Calculated properties

Calculations on Y4PtZn [F-43m] with r2SCAN yield a shear modulus of 27.6 GPa, a Young's modulus of 72.2 GPa, a transverse contraction ratio of 0.31, a mass per unit volume of 6.62 g/cm³, an inverse volume compressibility of 62.3 GPa and a universal anisotropic index of 0.05.
With r²SCAN+U, we obtain for Cu2Ti3V(PO4)6 [P1] an average QTAIM atomic volume of Cu of 13.3 Å3, an average QTAIM atomic volume of Ti of 6.7 Å3, an average QTAIM atomic volume of V of 7.7 Å3, an average QTAIM atomic volume of P of 2.8 Å3 and an average QTAIM atomic volume of O of 15.3 Å3.
Calculations on Sn6Te3Se2S [C2/m] with r²SCAN+rVV10 yield a mean Bader charge on tin atoms of 0.82 e, a mean Bader charge on tellurium atoms of -0.71 e, a mean Bader charge on selenium atoms of -0.90 e and a mean Bader charge on sulfur atoms of -1.03 e.
Calculations on Na9LaSi4S12 [C2] with r²SCAN + SOC yield a valence-band spin splitting of 0.00 meV and a CB spin splitting of 34 meV.
Calculations on Ba3AsP [P21/c] with HSE06 yield a theoretical direct gap Eg^dir of 1.01 eV and a theoretical SOC-corrected band gap of 0.98 eV.
Calculations on Li5WBr8 [Cmmm] with r²SCAN+U yield a hole effective mass along the a axis of 25 m₀.
With r²SCAN+rVV10, we obtain for RbBiGe2Cl8 [P-1] an unsigned quadrupole coupling constant (QCC) of Bi of 181 MHz, a highest Bi NQR frequency of 28.7 MHz, an EFG Vzz (Ge) of -12.1 ×10²¹ V/m², a Ge-site field-gradient asymmetry parameter of 0.43, an unsigned quadrupole coupling constant (QCC) of Ge of 57.4 MHz and a highest Ge NQR frequency of 9.43 MHz.
With r²SCAN+U, we obtain for VO(H2PO4)2 [P4/ncc] an average QTAIM atomic volume of V of 7.2 Å3, an average QTAIM atomic volume of H of 1.8 Å3, an average QTAIM atomic volume of P of 2.7 Å3 and an average QTAIM atomic volume of O of 15.3 Å3.
Calculations on Ba2Pt3RuO12 [R-3m] with r2SCAN yield a DOS at the Fermi level (SOC included) of 0.35 per eV per atom.
Calculations on C18H26CuN4O8S2 [P-1] with r²SCAN+rVV10 yield a formation energy relative to the convex hull of 191 meV per atom, a cohesive energy of 4.62 eV per atom and a mass per unit volume of 1.76 g/cm³.
With r2SCAN, we obtain for Ba3RhC4 [C2/m] an absorption cross section per unit volume of a small sphere in water from 400 to 700 nm of 20 μm²/μm³ and an absorption cross section per unit volume of a small sphere in water from 700 to 1350 nm of 5.3 μm²/μm³.
Calculations on Ta5Nb4In2 [C2/m] with r2SCAN yield an imaginary part of the dielectric constant due to interband transitions at 0.5 eV of 100, an imaginary part of the dielectric constant due to interband transitions at 0.75 eV of 66, an imaginary part of the dielectric constant due to interband transitions at 1 eV of 46, an imaginary part of the dielectric constant due to interband transitions at 1.25 eV of 31, an imaginary part of the dielectric constant due to interband transitions at 1.5 eV of 27 and an imaginary part of the dielectric constant due to interband transitions at 2 eV of 23.
With r2SCAN, we obtain for SrAuZn [P-6m2] an average QTAIM atomic volume of Sr of 19.9 Å3, an average QTAIM atomic volume of Au of 33.4 Å3 and an average QTAIM atomic volume of Zn of 22.1 Å3.
With r2SCAN, we obtain for Sr3La3Si4 [Amm2] a d ln M/d ln V of 1.10 and an inverse volume compressibility of 47.4 GPa.
Calculations on BiGaAl2Se6 [C2/c] with r²SCAN shifted to the HSE06 gap + SOC yield a refractive index n at 7° from [100] (λ = 589 nm) of 2.94, a real part of the refractive index for E ∥ b at 589 nm of 3.01 and a refractive index at 589 nm approximately along c* of 3.69.
Calculations on Zr2NbRh5 [Pbam] with r2SCAN yield a partial DOS of Zr 4d states at EF per eV and Zr atom of 0.25, a partial DOS of Nb 4d states at EF per eV and Nb atom of 0.74 and a partial DOS of Rh 4d states at EF per eV and Rh atom of 0.33.